Calculated properties

Compound	Space group	Case	Method	Remark	Result
monoclinic hafnium dioxide	P2_1/c	complex of a Ta substitutional on Hf and a Mg substitutional on Hf, charge 0, spin 1/2, about C1 symmetry, nucleus: O with 2 Hf at 1.99 to 2.06 Å and 1 Mg at 2.01 Å, 2.77 Å from the atom with the most spin	PBEsol on HSE06 geometries	this charge is never the stable one	isotropic hyperfine interaction with the oxygen-17 nucleus -5.46 MHz; anisotropic ¹⁷O hyperfine coupling constant b (A∥ = a + 2b) -10.0 MHz; nuclear quadrupole coupling constant of ¹⁷O 1.10 MHz; ∫(ρ↑ − ρ↓) dV over the atom's Voronoi cell 0.065 electrons
O vacancy in the near-interface region of SiO2 on strained Si0.5Ge0.5(001) (matched to Si)	-	2.0 Å into the amorphous SiO2 from interface 1, total charge 0, reaction: Si-Si + HF → Si-F + H-Si	HSE06	one path at one site in one model; an end point may not be fully relaxed; the path dips below its end; the products have a lower arrangement; not checked against measurements	ΔE = E_final − E_initial -0.54 eV
hafnium(IV) silicate	I4_1/amd	W substitutional on Hf	r²SCAN	the spin is unsure	number of unpaired electrons (q = +2) 0.0; number of unpaired electrons (q = +1) 1; number of unpaired electrons (q = 0) 2; number of unpaired electrons (q = -1) 3; μ_W in the PAW sphere at defect charge state q = +1 0.86 μB; μ_W in the PAW sphere at defect charge state q = 0 1.74 μB
ZrAl3	I4/mmm	(001) surface, D023 structure, 17.2 Å slab, relaxed in the 1×1 cell, cut between atomic planes 2.14 Å apart, with 1 Al per cell outermost on one side and 2 Al per cell on the other, on the side cut with 1 Al per cell outermost, for the Al atom 2.06 Å below the outermost atom	r²SCAN	r2SCAN probably overstates the clean faces' magnetism	outward displacement from the ideal bulk position 0.00 angstrom; in-plane displacement from the bulk position 0.00 angstrom; Bader charge -0.32 e; d_min(Al-Zr) 2.814 angstrom; on-site magnetic moment m 0.00 μB
iridium(IV) oxide	P4_2/mnm	Sn substitutional on O	PBEsol on r2SCAN geometries	not checked against measurements	solution energy of Sn relative to bulk Sn and O2 6.63 eV
In on Hf's site near the interface of amorphous HfO2 on amorphous InGaZnO4	-	1.5 Å into the amorphous HfO2 from interface 1, at a site bonded to 6 O	r²SCAN	one site in one model; includes a wider rearrangement of the stack; involves a charge at which the stack's own anions bond to each other; not converged with the cell's size; the same calculation in HSE06 missed its lab check	E(+1/-1) − EV, with EV of amorphous InGaZnO4 0.75 eV
HCl-modified Ge(100) (1.6 HCl nm⁻² added to the bare p(2×2) buckled-dimer surface)	-	recoil ejection of Cl from the surface, outermost Cl atom with 1 Cl-Ge bond to the surface, 4.036 eV recoil along the outward surface normal, 1.28 nm² cell, 0 K, single trajectory	r2SCAN molecular dynamics	-	potential energy gain after 13.11 fs 0.91 eV; potential energy gain after 24.1 fs 1.70 eV; potential energy gain after 41.7 fs 2.49 eV; potential energy gain after 61.5 fs 2.96 eV; potential energy gain after 85.7 fs 3.23 eV
amorphous InZnO_x (In/Zn = 2/1)	-	O atom (neighbours Zn at 2.07 Å (which has 4 O), In at 2.14 Å (6 O), In at 2.18 Å (5 O), In at 2.25 Å (5 O)), no defects, quench #3, broadening = 1 eV, energy calibrated to expt. ZnO peak	r2SCAN with half a core hole	not checked against measurements; a learned potential made the glass	cross section at the 1st of 3 maxima in the O K-edge NEXAFS spectrum 1.38 Mb; X-ray absorption cross-section σ at the 2nd of 3 O K-edge peaks 0.70 Mb; maximum cross-section of the 3rd of 3 peaks in the O K-edge absorption spectrum 0.57 Mb
Si dangling bond (two C, one N back bonds) with the Si exchanged for P, near the nitrided SiO2–4H-SiC(11-20) interface	-	Δz = 0.7 Å into 4H-SiC from interface 2	HSE06	one site in one model; shallow levels aren't counted	equilibrium charge state for EF = E_VBM of 4H-SiC 1 e; stable charge state at the CBM of 4H-SiC 0.00 e
polar orthorhombic (Pca21) Hf0.5Zr0.5O2 with Ca on 6.25% of the cation sites and compensating vacancies on 3.12% of the O sites	-	clamped to the polar phase's (001) plane at -2% biaxial strain, in its own lowest orientation, one quasi-random Hf15Zr15Ca2O62 cell	r2SCAN+rVV10	-	V/N_cation 33.65 Å^3; average in-plane stress (positive = tensile, negative = compressive) -1.8 GPa
monoclinic zirconium oxide	P2_1/c	complex of a Mg substitutional on Zr and a F substitutional on O, charge 0, spin 1/2, on the O site with 3 Zr at a mean 2.09 Å, about C1 symmetry, nucleus: Mg with 1 F at 2.06 Å and 6 O at 2.14 to 2.45 Å, part of the defect, 2.18 Å from the atom with the most spin	PBEsol on HSE06 geometries	this charge is never the stable one; the isotropic part lacks core polarization	isotropic hyperfine constant a(²⁵Mg) 2.07 MHz; anisotropic ²⁵Mg hyperfine coupling constant b (A∥ = a + 2b) -0.19 MHz
rutile (titanium(IV) oxide)	-	Tc substitutional on Ti, charge -2, spin 3/2, about Cs symmetry, nucleus: O with 2 Ti at 1.87 to 2.01 Å and 1 Tc at 1.97 Å, 1.97 Å from the atom with the most spin	r2SCAN on HSE06 geometries	this charge is never the stable one; in a test radical the isotropic part was over 25% off the all-electron value	isotropic hyperfine interaction with the oxygen-17 nucleus 1.02 MHz; anisotropic ¹⁷O hyperfine coupling constant b (A∥ = a + 2b) 0.55 MHz
amorphous In-Zn oxide (In:Zn = 1:5)	-	O atom (bonded to 4 Zn at 1.97 to 2.15 Å), defect-free, quenched sample 3	r²SCAN	such values missed their lab check; a learned potential made the glass	¹⁷O NMR quadrupolar coupling parameter C_Q -3.12 MHz; EFG tensor asymmetry 0.22
a-InGaZnO (In:Ga:Zn = 3:1:1)	-	In atom (bonded to 5 O and 1 H; to 5 O without the defect; 2.03 Å from the defect) at interstitial H (charge -1; as H on metal; nearest metals In at 1.8 Å, In at 2.0 Å, Ga at 3.2 Å, Zn at 3.3 Å and Ga at 3.5 Å)	r²SCAN	not checked against measurements; a learned potential made the glass; usually not the lowest form at this charge; without the cell's charged background, about 0.2 eV higher per unit of positive charge; with the core hole its sign may differ	initial-state ΔBE(In 1s) vs. the In mean in the defect-free film -0.49 eV; change in the atom's initial-state In 1s binding energy on introducing the defect -0.11 eV
substitutional Zr on Al sites at the (101)[010] symmetric tilt grain boundary of θ-phase CuAl2	-	0.92 nm² per solute atom	r²SCAN	not checked against measurements; a lower structure of the clean boundary exists	Rice-Wang strengthening energy per solute atom (positive = strengthening, negative = embrittling), solute in its most stable site on either fracture surface 0.19 eV; change in the Griffith work of interfacial separation due to the solute (most stable site on either fracture surface) 0.03 J m-2; free-surface segregation energy ΔE_seg^FS in CuAl2, relative to the solute on a substitutional bulk site, for the most stable site on either fracture surface (negative = segregation favored) -0.04 eV
molybdenum	Im-3m	solute element Pt at the (110)-oriented free surface, stepped (5 4 -1) surface without reconstruction, 11.5 Å terraces, step edges parallel to [1-11] and decorated with Pt adatoms 8.1 Å apart	GGA-PBEsol	-	vertical distance above the unrelaxed step edge -0.25 angstrom; in-plane offset Δx from the unrelaxed step edge in the step-down direction 2.37 angstrom; d_min(Pt-Mo) 2.52 angstrom